{"formula": "Ga4IrPt3Y2", "sg": "P-4m2, #115", "xc": "r2SCAN", "Bader volume averaged over Y sites [Å³]": 15.4, "Bader volume averaged over Ir sites [Å³]": 22.0, "Bader volume averaged over Pt sites [Å³]": 24.8, "Bader volume averaged over Ga sites [Å³]": 13.6}
{"formula": "Mg3Au3Ga2", "sg": "C2/m", "xc": "r2SCAN", "Bader volume averaged over Mg sites [Å³]": 5.8, "Bader volume averaged over Au sites [Å³]": 28.9, "Bader volume averaged over Ga sites [Å³]": 18.4}
{"formula": "Lu7Ni2Te2", "sg": "Imm2, #44", "xc": "r2SCAN", "Bader volume averaged over Lu sites [Å³]": 19.3, "Bader volume averaged over Ni sites [Å³]": 29.8, "Bader volume averaged over Te sites [Å³]": 36.4}
{"formula": "I4K2Pb", "sg": "Cmmm, #65", "xc": "r2SCAN+rVV10", "Bader volume averaged over K sites [Å³]": 22.6, "Bader volume averaged over Pb sites [Å³]": 27.4, "Bader volume averaged over I sites [Å³]": 56.9}
{"formula": "InNa4O8Rh3", "sg": "R-3m, #166", "xc": "r2SCAN", "Bader volume averaged over Na sites [Å³]": 7.6, "Bader volume averaged over In sites [Å³]": 11.5, "Bader volume averaged over Rh sites [Å³]": 12.5, "Bader volume averaged over O sites [Å³]": 12.3}
{"formula": "CrO24P6Ti3", "sg": "R3, #146", "xc": "r2SCAN", "Bader volume averaged over Cr sites [Å³]": 6.0, "Bader volume averaged over Ti sites [Å³]": 6.7, "Bader volume averaged over P sites [Å³]": 2.8, "Bader volume averaged over O sites [Å³]": 15.8}
{"formula": "Sb2Se4V", "sg": "C2/m, #12", "xc": "r2SCAN+rVV10", "Bader volume averaged over V sites [Å³]": 12.2, "Bader volume averaged over Sb sites [Å³]": 24.5, "Bader volume averaged over Se sites [Å³]": 30.4}
{"formula": "PtSnY", "sg": "Pnma, #62", "xc": "r2SCAN", "Bader volume averaged over Y sites [Å³]": 15.6, "Bader volume averaged over Pt sites [Å³]": 27.9, "Bader volume averaged over Sn sites [Å³]": 22.0}
{"formula": "CuHgPaTe3", "sg": "P21/m", "xc": "r2SCAN+rVV10", "Bader volume averaged over Cu sites [Å³]": 15.5, "Bader volume averaged over Hg sites [Å³]": 36.4, "Bader volume averaged over Pa sites [Å³]": 21.9, "Bader volume averaged over Te sites [Å³]": 38.4}
{"formula": "C23H45N3O3", "sg": "P1, #1", "xc": "r2SCAN+rVV10", "Bader volume averaged over C sites [Å³]": 8.0, "Bader volume averaged over H sites [Å³]": 6.4, "Bader volume averaged over O sites [Å³]": 16.4, "Bader volume averaged over N sites [Å³]": 13.9}
{"formula": "Cl12CsK3Zn4", "sg": "R32, #155", "xc": "r2SCAN+rVV10", "Bader volume averaged over Cs sites [Å³]": 40.6, "Bader volume averaged over K sites [Å³]": 21.0, "Bader volume averaged over Zn sites [Å³]": 15.7, "Bader volume averaged over Cl sites [Å³]": 38.0}
{"formula": "Ba2BiGa3In4", "sg": "P-4m2, #115", "xc": "r2SCAN", "Bader volume averaged over Ba sites [Å³]": 29.6, "Bader volume averaged over In sites [Å³]": 28.5, "Bader volume averaged over Ga sites [Å³]": 26.0, "Bader volume averaged over Bi sites [Å³]": 34.5}